crystal & symmetry & functional & lowest optical phonon at the zone centre (negative if imaginary) [cm⁻¹] \\
\hline
Zr$_8$Sn & I4/mmm, No. 139 & GGA-PBEsol & 72.63 \\
MgPt5Ag2 & I4/mmm & PET-MAD-S 1.6 (machine-learned potential) & 65.94 \\